Relaxed structures from a DFT study of one Ne atom on free-standing monolayer 1H-MoS2 with a hole of one ring (three Mo and three S columns)

They can include metastable forms, forms that only their symmetry keeps from distorting, and reference structures, such as a clean host or a free molecule. Many lattices were held, and may come from another functional. Learned potentials proposed many of the starting structures, and made any amorphous part.

A sheet (24 Mo, 1 Ne and 48 S atoms), relaxed in r2SCAN+rVV10:
73
Lattice="14.2902 8.2505 0 -14.2902 8.2505 0 0 0 17" pbc="T T F"
S -3.141 3.596 6.144
S 3.164 3.597 6.141
S -6.349 3.665 6.148
S -7.973 6.431 6.148
S -4.757 6.403 6.139
S -1.572 6.358 6.149
S 1.593 6.36 6.147
S 4.779 6.404 6.139
S 7.998 6.433 6.148
S -9.579 9.171 6.142
S -6.342 9.168 6.137
S -3.157 9.16 6.138
S 0.011 9.152 6.145
S 3.179 9.161 6.139
S 6.364 9.169 6.139
S 9.602 9.172 6.146
S -7.919 11.916 6.146
S -4.708 11.944 6.148
S 4.73 11.944 6.15
S -1.534 11.96 6.139
S 1.558 11.961 6.138
S 0.012 3.454 6.186
S -11.282 6.518 6.184
S -2.984 14.769 6.186
Mo -3.157 1.824 7.702
Mo -1.541 4.478 7.698
Mo 1.563 4.48 7.695
Mo -7.953 4.593 7.697
Mo -4.74 4.57 7.697
Mo 4.762 4.569 7.695
Mo -9.616 7.342 7.696
Mo -6.353 7.331 7.695
Mo -3.162 7.314 7.695
Mo 0.011 7.3 7.695
Mo 3.183 7.315 7.695
Mo 6.375 7.332 7.696
Mo 9.64 7.344 7.698
Mo -11.112 10.073 7.696
Mo -7.938 10.07 7.695
Mo -4.742 10.088 7.694
Mo -1.577 10.092 7.694
Mo 1.598 10.093 7.695
Mo 4.764 10.089 7.696
Mo 7.959 10.07 7.698
Mo -6.315 12.843 7.695
Mo 0.012 12.833 7.694
Mo -3.092 12.907 7.694
Mo 3.114 12.909 7.695
S 0.014 3.459 9.209
S 3.164 3.598 9.249
S -6.35 3.666 9.247
S -7.974 6.432 9.244
S -1.572 6.359 9.243
S 1.593 6.36 9.242
S 7.996 6.432 9.244
S -11.281 6.518 9.208
S -9.578 9.171 9.248
S 0.011 9.152 9.244
S -7.919 11.915 9.244
S -4.708 11.944 9.241
S 4.729 11.944 9.242
S -2.987 14.764 9.209
S -3.143 3.602 9.254
S -4.758 6.405 9.252
S 4.778 6.404 9.251
S -6.342 9.169 9.252
S -3.157 9.16 9.251
S 3.178 9.16 9.251
S 6.363 9.169 9.254
S 9.598 9.172 9.252
S -1.535 11.96 9.25
S 1.557 11.961 9.251
Ne 12.594 9.219 10.863

A sheet (24 Mo, 1 Ne and 48 S atoms), relaxed in r2SCAN+rVV10:
73
Lattice="14.2902 8.2505 0 -14.2902 8.2505 0 0 0 17" pbc="T T F"
S -3.154 3.603 6.941
S 3.152 3.605 6.943
S -4.769 6.41 6.944
S 4.768 6.412 6.943
S -9.591 9.177 6.946
S -6.353 9.175 6.944
S -3.169 9.167 6.945
S 3.167 9.168 6.945
S 6.352 9.175 6.943
S 9.59 9.177 6.945
S -1.547 11.968 6.946
S 1.544 11.969 6.945
S 0 3.458 6.983
S -6.362 3.671 6.95
S 6.361 3.672 6.951
S -7.988 6.438 6.952
S -1.583 6.364 6.952
S 1.581 6.366 6.951
S 7.987 6.438 6.952
S -11.299 6.527 6.99
S 11.296 6.525 6.988
S -0.002 9.16 6.951
S -4.719 11.951 6.955
S 4.717 11.952 6.955
Mo -3.166 1.829 8.496
Mo 3.164 1.829 8.498
Mo -1.552 4.48 8.496
Mo 1.549 4.484 8.497
Mo -7.965 4.599 8.5
Mo -4.751 4.574 8.498
Mo 4.75 4.577 8.499
Mo 7.964 4.6 8.5
Mo -9.632 7.349 8.5
Mo -6.366 7.337 8.5
Mo -3.173 7.319 8.5
Mo -0.001 7.306 8.499
Mo 3.171 7.321 8.499
Mo 6.365 7.338 8.5
Mo 9.63 7.351 8.499
Ne 14.181 8.284 8.462
Mo -7.95 10.076 8.5
Mo -4.754 10.095 8.501
Mo -1.59 10.099 8.502
Mo 1.586 10.1 8.501
Mo 4.753 10.096 8.501
Mo 7.949 10.076 8.499
Mo -0.001 12.84 8.503
Mo -3.103 12.917 8.502
Mo 3.099 12.917 8.502
S 0 3.453 10.007
S -6.36 3.671 10.048
S 6.359 3.672 10.049
S -7.988 6.438 10.048
S -1.583 6.362 10.045
S 1.581 6.364 10.046
S 7.987 6.439 10.047
S -11.298 6.527 10.012
S 11.296 6.527 10.012
S -0.002 9.157 10.05
S -4.72 11.951 10.048
S 4.718 11.951 10.047
S -3.152 3.601 10.052
S 3.15 3.604 10.052
S -4.769 6.409 10.055
S 4.768 6.411 10.056
S -9.594 9.178 10.052
S -6.355 9.174 10.058
S -3.17 9.165 10.058
S 3.167 9.167 10.056
S 6.353 9.176 10.057
S 9.593 9.179 10.05
S -1.548 11.967 10.059
S 1.545 11.967 10.059
